At the r2SCAN+rVV10 level, FrCdSbTe3 (P21/m) shows a mean Bader basin volume (Fr) of 44.5 Å³, a mean Bader basin volume (Cd) of 22.5 Å³, a mean Bader basin volume (Sb) of 25.5 Å³ and a mean Bader basin volume (Te) of 45.4 Å³.
According to r2SCAN+U, AgNi(O₂)₂ (P-1) has a mean Bader basin volume (Ag) of 15.2 Å³, a mean Bader basin volume (Ni) of 9.1 Å³ and a mean Bader basin volume (O) of 10.0 Å³.
According to r2SCAN meta-GGA, BaCa₂LaAu (P4/mmm) has a quadrupole coupling size (Ca) of 4.97 MHz, a highest NQR line (Ca) of 1.06 MHz, a field gradient Vzz (La) of -8.89 ×10²¹ V/m², a field gradient's asymmetry (La) of 0.00, a quadrupole coupling size (La) of 44.3 MHz and a highest NQR line (La) of 9.49 MHz.
According to r2SCAN+U shifted to the HSE06 gap, Mn₂Pd₃O₈ (C2/m) has a calculated onset above band gap of 0.14 eV, an onset of direct absorption at 10 per μm of 2.29 eV, a direct absorption at 589 nm of 0.00 per μm and an efficiency of an ideal solar cell 0.5 μm thick by direct absorption of 17.9 %.
According to r2SCAN+U, MnCr₂RuO₈ (Cmmm) has a field gradient Vzz (Mn) of -4.03 ×10²¹ V/m², a field gradient's asymmetry (Mn) of 0.30, a quadrupole coupling size (Mn) of 32.1 MHz, a highest NQR line (Mn) of 9.47 MHz, a field gradient Vzz (Cr) of -4.28 ×10²¹ V/m² and a field gradient's asymmetry (Cr) of 0.95.
At the r2SCAN meta-GGA level, Ce₃N₄ (R-3m) shows a volume of 15.3 Å³ per atom.
At the r2SCAN meta-GGA level, Ti₄MoGa₃ (I4/mmm) shows a resistivity times mean free path along worst axis of 25.9 ×10⁻¹⁶ Ω m².
At the r2SCAN meta-GGA level, Y₅TiP₆ (C2/m) shows a mean Bader basin volume (Y) of 14.8 Å³, a mean Bader basin volume (Ti) of 10.8 Å³ and a mean Bader basin volume (P) of 28.9 Å³.
According to r2SCAN meta-GGA, V₃PdPt₁₂ (P4/mmm) has a bulk modulus of 250 GPa.
According to r2SCAN meta-GGA, LiRh(SO₄)₂ (C2/m) has an energy above hull of 0.0 meV/atom, a cohesive energy of 4.43 eV/atom and a density of 3.79 g/cm³.
At the r2SCAN meta-GGA level, Ac₂AsH₂Cl (P-3m1) shows a distance to the next valence band of 0.12 eV.
At the r2SCAN meta-GGA level, LaMgOsO6 (P312) shows a magnetisation of 0.097 T and a spin polarisation at Fermi level of 100 %.
According to r2SCAN meta-GGA, Rb2LaZn3F12 (R-3m) has a magnetisation of 0.043 T and a spin polarisation at Fermi level of -99 %.
According to r2SCAN meta-GGA, CaYPd₈B₂ (P6/mmm) has a unscreened plasma energy of free electrons of 4.11 eV, a least unscreened plasma energy over polarisations of 3.30 eV, a plasmonic quality −ε1/ε2 at 633 nm of 0.36, a sunlight absorbed by an opaque piece of 39 %, a daylight through a 10 nm film of 26 % and a width of hyperbolic range of 0.00 eV.
According to r2SCAN meta-GGA, Ga(SH)S (Pna2₁) has an electron mass (along b) of 0.48 m_e, an electron mass (along a) of 0.49 m_e and an electron mass (along c) of 1.7 m_e.
At the r2SCAN meta-GGA level, Sr4HfTi3O12 (Cmmm) shows an electron mass (along a) of 0.47 m_e and an electron mass (along c) of 0.49 m_e.
According to r2SCAN+U, Ba3PbFe2O9 (P-3m1) has a field gradient Vzz (Pb) of -2.64 ×10²¹ V/m², a field gradient's asymmetry (Pb) of 0.00, a field gradient Vzz (Fe) of 0.29 ×10²¹ V/m² and a field gradient's asymmetry (Fe) of 0.00.
According to HSE06 hybrid DFT, Rb₃Mn₂PdCl₉ (P-3m1) has a sizes of the largest moments within atomic spheres (Mn) of 4.38 μB and a sizes of the largest moments within atomic spheres (Pd) of 1.22 μB.
According to r2SCAN meta-GGA, Ti5Ni7 (P-3m1) has a mean Bader charge (Ti) of 1.19 e and a mean Bader charge (Ni) of -0.85 e.
According to r2SCAN meta-GGA, La₂Ru₂GaSn (Cm) has a mean Bader charge (La) of 1.26 e, a mean Bader charge (Ru) of -0.97 e, a mean Bader charge (Ga) of -0.19 e and a mean Bader charge (Sn) of -0.38 e.
At the r2SCAN meta-GGA level, SrPd₆Al₁₂ (R-3m) shows an electrons per atom (filled shells, Pd 4d) of 9.3, a band centre from the Fermi level (filled shells, Pd 4d) of -4.49 eV, an electrons per atom (filled shells, Al 3p) of 2.2 and a band centre from the Fermi level (filled shells, Al 3p) of -3.74 eV.
At the r2SCAN+rVV10 level, Si(NH₃)₂F₄ (P2₁/c) shows an elastic constant (C44) of 24.1 GPa, an elastic constant (C55) of 8.2 GPa, an elastic constant (C66) of 4.5 GPa, an elastic constant (C15) of -9.7 GPa, an elastic constant (C25) of -14.3 GPa and an elastic constant (C35) of -1.9 GPa.
At the r2SCAN meta-GGA level, Y2Pd3CuGa4 (P-4m2) shows an elastic constant (C11) of 123 GPa, an elastic constant (C12) of 99.7 GPa, an elastic constant (C13) of 116 GPa, an elastic constant (C33) of 126 GPa, an elastic constant (C44) of 34.0 GPa and an elastic constant (C66) of 26.2 GPa.
At the r2SCAN+rVV10 level, K₂UZr₂Se₆ (C2/m) shows a nearest neighbours (Zr–Se) of 2.73 Å, a nearest neighbours (U–Se) of 2.88 Å and a nearest neighbours (K–Se) of 3.21 Å.